Simulation summary

Q: What does HSE give for a neutral iridium-on-yttrium antisite defect in YIrZn4 (space group F-43m, cubic) (24-atom supercell, referenced to the pure elements) (remark: doubtful: it includes the strain energy of another functional's geometry)?
A: The formation energy E_f is 3.68 eV.

Q: What does vdW-DF-cx give for a neutral Na-on-Tl antisite in Fr2NaTlCl6 (space group Fm-3m) (40-atom cell, from the pure elements) (remark: doubtful: it includes the strain energy of another functional's geometry)?
A: The formation energy E_f is 1.45 eV.

Task: estimate the r²SCAN result for a neutral missing zinc atom (site 1 of 2) in Rb2Zn3O4 (space group C2/c, monoclinic) (36-atom supercell, referenced to the pure elements).
Answer: formation energy E_f 4.58 eV

Task: estimate the HSE result for a neutral missing palladium atom (site 2 of 3) in Lu3Pd4 (space group R-3, rhombohedral) (28-atom supercell, Lu-rich conditions) (remark: doubtful: it includes the strain energy of another functional's geometry).
Answer: formation energy E_f 0.13 eV